## Ca₅Au₄Ga [P4/mmm, no. 123]
LDA results
remark: doubtful: it includes the strain energy of another functional's geometry
E_f: -0.7 eV/atom

## CaLi₄P₂ [R3̄m, no. 166]
r²SCAN results
E_f: -1.0 eV/atom

## Yb4Bi2O [I4/mmm]
MACE-MPA-0 (machine-learned potential) results
E_f: -1.6 eV/atom

## CaNi₅AlGa [Cmcm, no. 63]
PBEsol results
E_f: -0.2 eV/atom

## ZrTi₃Se₆Te₂ [P3m1, no. 156]
LDA results
remark: doubtful: it includes the strain energy of another functional's geometry
E_f: -1.1 eV/atom

## Zr₂SiC [P6₃/mmc, no. 194]
r²SCAN results
E_f: -0.9 eV/atom

## TlCuF₃ [Pm3̄m, no. 221]
r2SCAN+rVV10 results
E_f: -1.9 eV/atom

## PbHg₅Se₆ [C2/m, no. 12]
r²SCAN results
E_f: -0.2 eV/atom

## Tm₃PbB [Pm3̄m, no. 221]
PBEsol results
E_f: -0.3 eV/atom

## Ag₇In [Fm3̄m, no. 225]
vdW-DF-C09 results
E_f: 0.0 eV/atom

## CoCuAl₂ [Imm2, no. 44]
MACE-MPA-0 (machine-learned potential) results
E_f: -0.2 eV/atom

## ScWCo [Imma, no. 74]
MACE-MPA-0 (machine-learned potential) results
E_f: -0.1 eV/atom